| compound | symmetry | system | method | remark | result |
|---|---|---|---|---|---|
| ordered Sn0.25Si0.75 | R3m, no. 160 | +3% uniaxial strain along [0001] | GGA-PBEsol | - | ΔE vs. the undeformed cell 8.916 meV per atom; uniaxial tensile stress (negative in compression) 4.013 GPa |
| NiRu | P4/mmm, no. 123 | - | GGA-PBEsol | - | ρ 11.13 g cm⁻³; nearest-neighbor distance averaged over all atoms 2.563 Å; cell parameter a 2.563 Å; unit-cell parameter c 3.630 Å; average nearest-neighbor distance at the 12-coordinate Ru site 2.564 Å |
| Eu2MgO3 | Immm, no. 71 | -2.4% biaxial strain in the (010) plane | GGA-PBEsol | - | average volume per atom 13.1 Å³ per atom |
| antiperovskite Fe2Ni2N | P4/mmm, no. 123 | +2.4% biaxial strain in the (001) plane, other dimensions held | MACE-MPA-0 (machine-learned potential) | - | ΔE vs. the undeformed cell 11.46 meV per atom; average in-plane stress (σ_xx + σ_yy)/2 (tensile > 0) 7.226 GPa |
| ordered In0.2Ga0.6Al0.2Sb | R3m, no. 160 | +2% biaxial strain in the (0001) plane | PET-OMAD-S+D3(BJ) (machine-learned potential) | - | average volume per atom 29.6 Å³ per atom |
| Pt3Hg | Pm-3m, no. 221 | +1.6% biaxial strain in the (111) plane | SCAN | - | near-Fermi-level density of states (DOS, window half-width ≈ 0.2 eV) 0.921 states/eV per atom; avg. Fermi velocity v_F 4.152 10⁵ m/s; ΔE vs. the undeformed cell 2.536 meV per atom; average in-plane stress (σ_xx + σ_yy)/2 (tensile > 0) 1.971 GPa |
| TiBiFe2O6 | R3, no. 146 | at 6 GPa | r2SCAN meta-GGA | not the ground state | magnetic moment per atom 0.90 μB per atom |
| BaSb2 | P21/m | - | PBE+D3 | doubtful: it includes the strain energy of another functional's geometry | ΔE_f -0.76 eV per atom |
| AuInSn3 | Cc, no. 9 | - | r2SCAN meta-GGA | - | ΔE_f -0.03 eV per atom |
| ScTiSO6 | P312, no. 149 | - | MACE-MPA-0 (machine-learned potential) | without LO-TO splitting | highest Γ-point phonon frequency 669 cm⁻¹ |
| Fe6PtNi | P4/mmm | - | GGA-PBEsol | - | average volume per atom 11.9 Å³ per atom |
| TaWCr2P4 | Amm2, no. 38 | at 6 GPa | rSCAN | - | average volume per atom 13.3 Å³ per atom |
| ordered Cd0.2Hg0.8Te | I-4m2, no. 119 | - | SevenNet-0+D3(BJ) (machine-learned potential) | - | incompressibility 40 GPa |
| cubic cesium thallium trichloride | Fm-3m, no. 225 | -1.5% uniaxial strain along [111] | DFT-LDA | - | electron band mass 0.20 m_e |
| Er2Cr3Ge | Ama2, no. 40 | - | GGA-PBE | - | average volume per atom 17.5 Å³ per atom |
| Mo4S5Se3 | Cm | -1.2% biaxial strain in the (100) plane | PBE+D3(BJ) | - | average volume per atom 17.8 Å³ per atom |